Computed values

formula & symmetry & case & functional & remark & result & experimental value \\
\hline
AgCd & Pm-3m & (221) surface & r²SCAN & - & work function φ 4.12 eV & - \\
Pb$_2$La$_4$I$_3$ & No. 164 & - & PBEsol & - & logarithmically averaged phonon energy ħω_log 9.4 meV; product λ⟨ω²⟩ of EPC constant and mean square phonon frequency 29 meV² & - \\
BaFe(SO4)2 & P-1 & - & r2SCAN+U & - & Λ$_{50}$ (r2SCAN+U phonon BTE, 300 K) 8.0 nm; four-phonon scattering fraction for heat-carrying modes at 300 K from the Boltzmann transport equation with r2SCAN+U 16.6 % & - \\
La2NiO4 & P42/ncm & - & r2SCAN+U, Reuss's bound at 300 K & - & Reuss-averaged bulk modulus at 300 K from r2SCAN with a Hubbard U correction 129.1 GPa & - \\
NiIrP & Pnma & (001) surface, no spin & r²SCAN & perhaps lowered by a distortion & surface formation energy 1.60 J/m^2 & - \\
Tm2Co3Ga9 & Cmcm & - & r²SCAN & - & bandwidth of hyperbolic dispersion 0.00 eV; C* 1; lightness in CIE L*a*b* colour space 78; a* (+ red, − green) 1; CIE b* -0.5; smallest principal value of ħω_p 2.44 eV & - \\
CdGa$_4$Sb$_4$S & No. 160 & - & HSE06 & - & calculated smallest valence-to-conduction band separation at the same k-point 0.69 eV; density ρ 5.33 g/cm^3; energy above the lowest-energy combination of other phases 8 meV per atom & - \\
KAsTeO$_6$ & No. 149 & - & HSE06, of the electrons alone, at long wavelengths & - & linear birefringence 0.250; refractive index 1.676 & - \\
Mn$_8$Ge & No. 139 & gap: HSE06, wavelength: 365, period: 100, width: 30, height: 150 & Meep, on PBEsol & - & WGP ER (λ = 365 nm) 35.6 dB; WGP transmission T (λ = 365 nm) 71 % & - \\
Sc3Hf2N4 & C2/m & (001) surface & r²SCAN & - & surface formation energy 2.14 J/m^2 & - \\
Mo$_2$O$_3$ & No. 167 & - & Boltzmann equation in r2SCAN & without scattering by electrons & ratio of κ$_L$ in the most conductive direction to that in the least conductive at 300 K (Boltzmann transport, r²SCAN) 1.41; minimum over directions of the lattice thermal conductivity κ$_l$ at 300 K from r2SCAN Boltzmann transport 34.45 W/mK; mean κ$_{lat}$ at T = 300 K obtained by solving the phonon Boltzmann equation with r2SCAN force constants 39.11 W/mK; isotropically averaged lattice contribution to the thermal conductivity for a crystallite size of 20 nm at 300 K (DFT, r2SCAN) 10.28 W/mK & - \\
Hf2ZrN4 & Pnma & - & the Bethe-Salpeter equation for an X-ray absorption spectrum (on r2SCAN's bands) & at one of N's 4 sites & BSE absorption cross-section at the first N K-edge peak 0.99 Mb & - \\
Fe$_5$Ir$_3$ & No. 65 & - & r2SCAN, with independent particles & - & optical constant k of the film at 193 nm 1.94; optical constant n of the film at a wavelength of 193 nm 1.20; film thickness required to reach an optical density of 3 at 193 nm 57 nm & - \\
Rb$_2$MnO$_4$ & No. 62 & - & r2SCAN+U & - & density ρ 3.75 g/cm^3; energy above the lowest-energy combination of other phases -27 meV per atom & - \\
Ca$_3$(BO$_3$)P & No. 194 & - & HSE06 & - & largest eigenvalue of the κ$_l$ tensor at 300 K (HSE06 + BTE) 3.37 W/mK & - \\
Ba$_3$MoO$_6$ & No. 14 & (11$\bar{2}$) slab & r²SCAN & - & surface formation energy 0.66 J/m^2 & - \\
RuSi$_4$P$_4$ & No. 1 & - & G₀W₀@r2SCAN (with r2SCAN's spin-orbit coupling added) & - & calculated min. direct gap (G0W0, incl. SOC) 2.38 eV; calculated G₀W₀+SOC gap difference E$_g$(direct) − E$_g$(fundamental) 0.44 eV & - \\
Ag$_3$Zn$_2$SbO$_6$ & No. 167 & (11$\bar{2}$0) slab & r²SCAN & - & IP 5.72 eV & - \\
DyMg$_2$Cr$_3$S$_8$ & No. 166 & - & r²SCAN & 4f moments left out & largest atomic magnetic moment 2.80 μ_B; net magnetization 0.00 T; energy by which FM order is favored over the best competing order -3 meV per magnetic atom & - \\
Cr2AlC MAX phase & P63/mmc & - & r2SCAN, for the best-conducting or the mean polarisation & above a zero of ε1 at 1.01 eV that is too damped to count & lowest plasmon resonance energy (max-conductivity or avg. polarization) 14.41 eV & - \\
Ti$_3$SnO$_8$ & No. 71 & element: Ti & harmonic phonons in HSE06 (as a correction to r2SCAN's) & - & lowest HSE06 optical phonon frequency at Γ (negative if imaginary) -58 cm⁻¹; highest Γ-point phonon frequency without LO-TO splitting (HSE06) 812 cm⁻¹; lowest phonon frequency at cell-doubling wavevectors (HSE06, negative if imaginary) -98 cm⁻¹; largest imaginary phonon frequency (HSE06, given as negative, 0 if none) -98 cm⁻¹; maximum phonon frequency (HSE06) 825 cm⁻¹ & - \\
Cu$_3$Se$_2$S & No. 63 & - & TASK & - & calculated band gap 0.00 eV & - \\
wurtzite LiBr & No. 186 & - & r2SCAN+rVV10 & - & heat of formation -1.72 eV atom⁻¹ & LiBr (NaCl type, Fm-3m): formation enthalpy = -83.9 kcal/mol (298 K) \\
CaCoN & P42/mmc & - & r²SCAN & - & calculated smallest valence-to-conduction band separation at the same k-point 0.19 eV & - \\
Mg2ZnS3 & Cmc21 & - & the Wannier-Mott model (on r2SCAN's masses and permittivity) & by the Wannier-Mott model & calculated E$_b$ of the optical-gap exciton 0.14 eV & - \\
ScTiAs & No. 139 & - & r2SCAN, from the optical spectrum & - & ω$_p$,intra 2.05 eV & - \\
SbO(PO$_4$) & No. 15 & - & r2SCAN+rVV10 & - & density ρ 4.49 g/cm^3; energy above the lowest-energy combination of other phases -104 meV per atom; atomisation energy per atom 4.90 eV atom⁻¹ & - \\
ScV$_2$O$_6$ & No. 8 & - & r2SCAN+U, with HSE06's ε∞ & - & total (electronic + ionic) dielectric constant 15.5 & - \\
Sr$_2$Bi$_2$O$_2$Se$_3$ & No. 12 & (20$\bar{1}$) slab & r2SCAN+rVV10 & - & surface formation energy 0.42 J/m^2 & - \\
KNd(CO$_3$)$_2$ & No. 31 & (101) slab & r2SCAN+rVV10 & - & surface formation energy 0.58 J/m^2 & - \\
Ti(CO$_3$)$_2$ & No. 205 & temperature: 300 & r²SCAN & - & lattice contribution to the thermal conductivity at 300 K, maximized over direction (Boltzmann equation, r2SCAN functional) 1.35 W/mK; directionally averaged lattice thermal conductivity κ$_l$ at 300 K for a monoisotopic composition (Peierls–Boltzmann equation, r2SCAN) 1.36 W/mK; Γ$_{4ph}$/Γ$_{total}$ of heat-carrying phonons at 300 K (r2SCAN, BTE) 33.9 %; phonon mean free path at 50% cumulative lattice thermal conductivity at 300 K (BTE, r2SCAN) 2.8 nm; r2SCAN-BTE κ$_l$ ∥ a at 300 K 1.35 W/mK; b-axis lattice thermal conductivity at 300 K from the Boltzmann transport equation with r2SCAN 1.35 W/mK & - \\
ErPtGe & No. 62 & - & r²SCAN & - & room-temperature resistivity 32.8 μΩ·cm & - \\